Simulation summary

Formula & Symmetry & Case & Theory & Remark & Substitution energy [eV] \\
\hline
Nb2TiMoC4 & I-4m2 & Hf substituting for Mo, 1 in 4 & PET-OMat-S (machine-learned potential) & - & -2.38 \\
rutile SnO$_2$ & - & Ta$_\text{Sn}$ defect, 1/8 substitution & DFT-r2SCAN & - & -2.85 \\
CaYNi2As2 & P63/mmc & Mn substituting for Ni, 1 in 12 & DFT-HSE06 & - & 0.80 \\
Ti4Pt4GeSi3 & I-42m & Sb substituting for Si (site 2 of 2), 1 in 6 & MACE-MPA-0 (machine-learned potential) & - & 0.78 \\
MoRu$_2$Ni$_2$ & #107 & W$_\text{Mo}$ defect, 1/5 substitution & DFT-r2SCAN & - & 0.11 \\
D88 Zr$_5$Si$_3$ & - & Co$_\text{Si}$ defect, 1/12 substitution & DFT-r2SCAN & doubtful & 2.73 \\
β-PdCu & - & Ir$_\text{Pd}$ defect, 1/16 substitution & optB86b-vdW & doubtful: it includes the strain energy of another functional's geometry & 1.15 \\
FeSi-type RuSi & #198 & Li$_\text{Ru}$ defect, 1/16 substitution & DFT-HSE06 & doubtful: it includes the strain energy of another functional's geometry & 1.22 \\
FrKAu4P2 & I-4m2 & Cu substituting for Au, 1 in 16 & DFT-r2SCAN & - & 0.32 \\
Ca$_3$AsClBr$_2$ & #123 & Se$_\text{As}$ defect, 1/4 substitution & DFT (LDA) & - & -0.45 \\
γ-Ti3O5 & C2/c & Li substituting for Ti (site 2 of 2), 1 in 12 & DFT-r2SCAN & - & 0.07 \\
TiCoSi4 & R-3m & Ni substituting for Si (6-fold site), 1 in 16 & DFT-PBEsol & - & 0.84 \\